DFT results

Crystal; Theory; Magnetic moment per atom [μ_B/atom]
tetragonal gamma-AlLiO2; PBE; 0.00